Simulation summary

With strained cells' levels (r2SCAN, without spin-orbit coupling), we obtain for TiAuIn (F-43m) (temperature: 600, bands: hse06, carriers: electrons, doping: 19) a CBM deformation potential E_def of 0.9 eV.

Calculations on RuO(OH) (Pmn21) with r²SCAN yield a volume of 8.4 Å3/atom.

With r2SCAN+rVV10, we obtain for Sm12Ni27Sb20 (P-6) (remark: 4f levels left out) a calculated band gap of 0.00 eV.

With HSE06 with independent particles, we obtain for Bi8TiF6 (P4/nmm) a HSE06 high-frequency dielectric constant in the independent-particle approximation of 11.46 and a HSE06 absorption coefficient at 193 nm of 109.06 per μm.

Calculations on the (110) surface plane of InPb2Bi (I4/mmm, tetragonal) with r²SCAN yield an E_vac − EF of 3.97 eV.

With r2SCAN+U, we obtain for CuZnVO4 (R-3, rhombohedral) a formation energy from the elements of -1.79 eV atom⁻¹.

Calculations on GeSeS (C2, monoclinic) with r²SCAN yield a volume of 38.1 Å3/atom.

Calculations on CsTlCu2O2 (Imm2, orthorhombic) with r2SCAN+U yield a K0 of 27 GPa.

With r²SCAN, we obtain for the (10-10) surface of InAlS3 (P61) a surface energy γ of 0.53 J/m².

Calculations on the (116) surface plane of Al2BiSb (I-42d, tetragonal) with r2SCAN+rVV10 yield a surface energy γ of 0.75 J/m².

With BSE on r2SCAN, we obtain for Ca4(O2)F6 (P63/mmc, hexagonal) an O K-edge XLD of 16.65 Mb and a BSE core-exciton binding energy of the first O K-edge peak of 6.1 eV.

Calculations on the (210) surface of CdGeO3 perovskite (Pnma) with r²SCAN yield a surface energy γ of 1.04 J/m².

With r²SCAN, we obtain for LaTiN2 (P4/nmm, tetragonal) a ρ of 6.21 g/cm3, an energy relative to the most stable decomposition products of 56 meV per atom, a crystal binding energy relative to isolated atoms of 6.23 eV atom⁻¹ and a Fermi-level density of states of 0.33 per eV per atom.

With r²SCAN, we obtain for LiCu2Si (Fm-3m) an elastic shear modulus of 64 GPa and a Young's modulus E of 162 GPa.

With HSE, we obtain for CuZnGePN4 (I-4, tetragonal) a formation energy from the elements of -0.28 eV atom⁻¹.

With r²SCAN, we obtain for Heusler CuAuZn2 (Fm-3m) a formation energy from the elements of -0.15 eV atom⁻¹.

With r2SCAN+rVV10, we obtain for RuTeSe (P213, cubic) a volume of 19.8 Å3/atom.

With Boltzmann equation in r2SCAN+rVV10, we obtain for Hg2CdZnSe4 (I-4, tetragonal) (temperature: 300) a direction-averaged lattice contribution to the thermal conductivity at 300 K from Boltzmann transport theory at the r2SCAN level of 0.57 W/(m K), a κ_lat along the lowest-conductivity axis (T = 300 K, BTE, r²SCAN) of 0.56 W/(m K), a ratio of κL in the most conductive direction to that in the least conductive at 300 K (Boltzmann transport, r²SCAN) of 1.03, an average frequency-normalised phonon broadening at 300 K from r2SCAN including dispersion interactions of 5.5 % and an off-diagonal share of the lattice thermal conductivity at 300 K from r2SCAN Boltzmann transport of 17.89 %.

With r²SCAN, we obtain for AgMgF5 (C2/c) a calculated band gap of 1.75 eV.

With Boltzmann equation in r2SCAN, we obtain for CoCrO3 (R-3, rhombohedral) (temperature: 300) a mean relative phonon linewidth at 300 K (BTE, r2SCAN) of 0.40 % and an off-diagonal share of the lattice thermal conductivity at 300 K from r2SCAN Boltzmann transport of 0.00 %.

With r2SCAN+rVV10, we obtain for KSrTiTaO6 (P4mm, tetragonal) a formation energy from the elements of -3.25 eV atom⁻¹.

With r2SCAN with the coupling to phonons, we obtain for V4Be2C5 (P-3m1, trigonal) a linear specific heat coefficient at the r2SCAN level of 10.25 mJ/(mol K²).

With an optimally tuned hybrid with spin-orbit coupling, we obtain for CuMg2AlS4 (Pmn21, orthorhombic) a calculated band gap of 4.19 eV.

With r²SCAN, we obtain for Cs2LiVO4 (I-4, tetragonal) a calculated Eg (direct) of 4.19 eV.